Computed values

N12-SX run on MnBaSO in P2₁/m finished: largest spin moment on one atom = 4.166 μB
HSE06 hybrid DFT run on LiYSSe in R3m finished: theoretical band gap = 2.7 eV
BEEF-vdW run on CuLa₅ in P4/mmm finished: volume = 33 Å³ per atom
DFT-LDA run on MoNbSeTe₃ in P3m1, ε_biax = -3% in the (0001) plane finished: net magnetic moment = 0.0 μB per atom
DFT (PBEsol) run on AlGaZn₂Ce in Imm2 finished: lowest optical phonon at the zone centre (negative if imaginary) = 78.91 cm⁻¹
GW (G0W0@HSE06) run on ZnO₂ (zinc dioxide) in Pa3̄, +1% biaxial strain parallel to (110), zero out-of-plane strain finished: theoretical smallest direct gap = 5.632 eV
DFT (PBEsol) run on V₂BiLuO₈ in I4̄ (remark: without LO-TO splitting) finished: highest zone-center phonon frequency = 817 cm⁻¹
HSE06 hybrid DFT run on Pb₃SnF₄Br₄ in Cm, -0.8% strain applied along the [010] axis finished: theoretical band gap = 3.3 eV